Computed values

formula  space group  functional  result
Zn(O$_{2}$)F$_{2}$  P2/c  r2SCAN+rVV10  electron effective mass m$_{e}$* along the c direction 6.8 m0; m$_{e}$*[010] 12 m0
Y$_{2}$MnPdO$_{6}$  P2$_{1}$/c  r2SCAN+U  electron effective mass m$_{e}$* at 2° from the (001) normal 2.7 m0; electron mass transverse to that direction 0.89 m0
BaHfS3  Pnma  r²SCAN  m$_{e}$*[010] 0.31 m0; electron effective mass along a 0.91 m0; electron effective mass m$_{e}$* along the c direction 1.3 m0
Ca$_{3}$MoO$_{6}$  C2/m  r²SCAN  m$_{e}$*[010] 0.82 m0; m$_{e}$* at 8° from c 1.4 m0; effective electron mass at 8° to the a* axis 5.9 m0
CsIn2MoF8  P-1  r2SCAN+U  electron effective mass m$_{e}$* at 10° from the (001) normal 0.82 m0; electron effective mass at 7° from the a axis 1.5 m0; conduction-band effective mass 18° off the ac-plane normal 2.7 m0
Na2TiV2O6  C2/m  r2SCAN+U  m$_{e}$*[010] 1.5 m0; effective electron mass at 7° to the a* axis 2.9 m0; m$_{e}$* at 7° from c 8.9 m0
SrScInBr$_{6}$  P-31c  r2SCAN+rVV10  ab-plane effective electron mass 2.9 m0; electron effective mass m$_{e}$* along the c direction 2.1 m0
BaAlTaO$_{5}$  C2/c  r²SCAN  m$_{e}$* at 2° from c 0.65 m0; effective electron mass at 2° to the a* axis 13 m0; m$_{e}$*[010] 15 m0
C$_{12}$H$_{12}$Br$_{2}$CuN$_{2}$  C2/c  r2SCAN+rVV10  m$_{e}$*[010] 7.6 m0; electron effective mass m$_{e}$* at 31° from the (001) normal 34 m0
Na2CdSnBr6  R3  r2SCAN+rVV10  ab-plane effective electron mass 0.86 m0; electron effective mass m$_{e}$* along the c direction 0.57 m0
RaThSb2  R-3m  r2SCAN+rVV10  ab-plane effective electron mass 0.28 m0; electron effective mass m$_{e}$* along the c direction 0.25 m0
Ba$_{2}$AgGaS$_{4}$  P2$_{1}$/c  r2SCAN+rVV10  electron effective mass at 3° from the a axis 0.36 m0; electron effective mass m$_{e}$* at 3° from the (001) normal 0.61 m0; m$_{e}$*[010] 0.75 m0
Mn3O4  C2/m  r2SCAN+U  effective electron mass at 18° to the a* axis 1.6 m0; m$_{e}$* at 18° from c 1.9 m0; m$_{e}$*[010] 2.2 m0
C8H5CuN2O2  P21/c  r2SCAN+rVV10  m$_{e}$*[010] 0.86 m0; m$_{e}$* at 19° from c 2.9 m0; effective electron mass at 19° to the a* axis 5.2 m0
Sr$_{2}$CdAs$_{2}$  Cmc2$_{1}$  r2SCAN+rVV10  m$_{e}$*[010] 0.13 m0; electron effective mass m$_{e}$* along the c direction 0.14 m0; electron effective mass along a 0.18 m0
GaUCl5  C2/c  r2SCAN+U  effective mass of electrons in the [101] direction 44 m0
K3Ac(BO3)2  P-3m1  r²SCAN  ab-plane effective electron mass 0.59 m0; electron effective mass m$_{e}$* along the c direction 0.42 m0
ErYCl3  C2/m  r2SCAN+rVV10  m$_{e}$*[010] 0.84 m0; m$_{e}$* at 7° from c 1.3 m0; effective electron mass at 7° to the a* axis 3.9 m0
Pb3O4  Pbam  r²SCAN  electron effective mass m$_{e}$* along the c direction 0.56 m0; m$_{e}$*[010] 0.57 m0; electron effective mass along a 0.79 m0
C$_{4}$H$_{6}$N$_{4}$O$_{4}$  P-1  r2SCAN+rVV10  electron effective mass m$_{e}$* at 9° from the (001) normal 1.4 m0; electron effective mass along an axis tilted 13 degrees from [1−10] 3.6 m0; electron effective mass along an axis tilted 14 degrees from [110] 4.5 m0
MnGa$_{2}$MoO$_{8}$  Cmmm  r2SCAN+U  electron effective mass m$_{e}$* along the c direction 0.51 m0; electron effective mass along a 0.74 m0; m$_{e}$*[010] 2.5 m0
C$_{7}$H$_{6}$ClNO$_{4}$S  P-1  r2SCAN+rVV10  m$_{e}$* at 11° from c 3.7 m0; electron effective mass m$_{e}$* (18° off the b-axis) 19 m0
FrMgP  P4/nmm  r2SCAN+rVV10  ab-plane effective electron mass 0.27 m0; electron effective mass m$_{e}$* along the c direction 0.52 m0
PdNb2O6  C2/c  r²SCAN  effective electron mass at 18° to the a* axis 0.69 m0; m$_{e}$* at 18° from c 1.4 m0; m$_{e}$*[010] 7.2 m0